DFT results

We ran PET-OMAD-S (machine-learned potential) on half-Heusler NiSbSc (F-43m) and found that its longitudinal speed of sound in a polycrystal is 5.311 km/s, its transverse speed of sound in a polycrystal is 3.039 km/s and its elastic Debye temperature is 381.3 K. When cubic OsRu3Si4 (Im-3m) is calculated with DFT-PBEsol, the longitudinal speed of sound in a polycrystal is 6.686 km/s, the transverse speed of sound in a polycrystal is 3.499 km/s and the elastic Debye temperature is 503.1 K. When rock-salt zinc oxide (Fm-3m) is calculated with PET-OMAD-S (machine-learned potential), the longitudinal speed of sound in a polycrystal is 6.195 km/s, the transverse speed of sound in a polycrystal is 3.202 km/s and the elastic Debye temperature is 500.2 K. Measurements on ZnO (P63mc) find a transverse speed of sound of 3 km/s. Measurements on ZnO (zincite, P63mc) find a longitudinal speed of sound of 6.4 km/s and a Debye temperature of 410 K (polycrystal, 298 K, from elastic constants, 99% dense). We ran PET-OMAD-S (machine-learned potential) on NaCl-type lithium hydride (at 20 GPa) and found that its longitudinal speed of sound in a polycrystal is 15.80 km/s, its transverse speed of sound in a polycrystal is 9.007 km/s and its elastic Debye temperature is 1674 K. As measured, LiH (Fm-3m) at ambient pressure has a longitudinal speed of sound of 10.67 km/s (polycrystal, 298 K, 6Li isotope, ultrasound), a transverse speed of sound of 6.83 km/s (polycrystal, 298 K, 7Li isotope, Voigt average of single-crystal constants, ultrasound) and a Debye temperature of 953 K (0 to 300 K, calorimetric, 7Li isotope, average over 0-300 K).